Simulation summary

At the PET-OMat-S (machine-learned potential) level, MgGeAs2 (space group I-42d) shows a largest normal-mode wavenumber at the simulation cell's Brillouin-zone center of 278.1 1/cm.
According to DFT (PBE), orthorhombic ScBiO₂Se (space group Cmcm) has a largest normal-mode wavenumber at the simulation cell's Brillouin-zone center of 603.7 1/cm.
At the DFT (PBE) level, β-Ge3N4 (space group P63/m) shows a largest normal-mode wavenumber at the simulation cell's Brillouin-zone center of 867.1 1/cm.
According to GFN1-xTB (tight binding), cubic ordered Sn₀.₅Si₀.₅ (space group F4̄3m) has a largest normal-mode wavenumber at the simulation cell's Brillouin-zone center of 360.5 1/cm and a mixing energy relative to Si and Sn in the Fd3̄m structure of 230.1 meV/atom.
At the DFT (PBEsol) level, tetragonal PbTiO₃ (PTO) (space group I4/mcm) shows a largest normal-mode wavenumber at the simulation cell's Brillouin-zone center of 788.6 1/cm.
At the PBEsol+D3(BJ) level, tetragonal KAlTe₂ (space group I4/mcm) shows a largest normal-mode wavenumber at the simulation cell's Brillouin-zone center of 343.6 1/cm.
According to SevenNet-0 (machine-learned potential), tetragonal K₂ReI₄Cl₂ (space group I4/mmm) has a largest normal-mode wavenumber at the simulation cell's Brillouin-zone center of 273.7 1/cm.
According to MACE-MPA-0 (machine-learned potential), monoclinic CsRbLi₄I₆ (space group C2/m) has a largest normal-mode wavenumber at the simulation cell's Brillouin-zone center of 273.7 1/cm.